Computed values

Ta [#229], interstitial Ni diffusion; RPBE on r2SCAN geometries (remark: not checked against measurements); solution energy at the highest saddle point, relative to bulk Ni: 2.49 eV